compound  space group  system  functional  result
Ti3Mn2NiSb3  Imm2  -  r2SCAN  D_calc 6.77 g/cm^3; signed distance to the hull of all other phases (positive above) 45 meV/atom; cohesive energy per atom 4.07 eV atom⁻¹; total DOS at the Fermi energy 0.35 per eV per atom
PtLiAsO5  #15  -  r2SCAN  magnetization M 0.00 μ_B/atom
V3B2  #127  -  G0W0 from r²SCAN  hot-electron lifetime at 2 eV (G0W0) 10.7 fs; electron λ_inel (2 eV, G₀W₀) 2.6 nm; electron λ_inel (5 eV, G₀W₀) 0.6 nm; inelastic lifetime τ of 2 eV holes in the G0W0 approximation 7.0 fs; inelastic mean free path (IMFP) of 2 eV holes from G₀W₀ 1.6 nm
GaTl2Mg5  #140  (301) slab  r2SCAN  vacuum work function 3.79 eV
AlCu  #221  -  r²SCAN+rVV10  spin polarization of the current (negative for minority spin) 0.00 %; rms electron velocity at the Fermi level 9.92 10⁵ m/s; minimum plasma frequency over all directions 7.28 eV; ρλ product 10.0 10⁻¹⁶ Ω m²; (ρλ)_min (best transport axis) 10.0 10⁻¹⁶ Ω m²; resistivity–mean free path product along the least favorable axis 10.0 10⁻¹⁶ Ω m²
Pb2CdS3  P-3m1  -  HSE06 with spin-orbit coupling  difference between the direct and fundamental band gaps (HSE06+SOC) 0.00 eV; decrease in the HSE06 bandgap on including SOC 0.33 eV
ordered Ga0.5Al0.5Cl2  #52  temperature: 300  Boltzmann equation in PET-MAD, on a structure that the potential relaxed and DFT didn't  mean relative phonon linewidth at 300 K (BTE, machine-learning potential) 23.30 %
K2Cu3Se3  P63/mcm  (10-10) surface  r²SCAN+rVV10  surface energy per unit area 0.36 J/m^2
PHF4  #63  -  r²SCAN+rVV10  magnetization M 0.00 μ_B/atom
CuZrPS  #156  -  r2SCAN  D_calc 4.98 g/cm^3; signed distance to the hull of all other phases (positive above) 1 meV/atom; cohesive energy per atom 5.14 eV atom⁻¹
PtSiS  #29  (010) slab  r2SCAN  surface energy per unit area 0.71 J/m^2
ErNaCs2F6  #225  -  r2SCAN  mean atomic volume 18.1 Å³/atom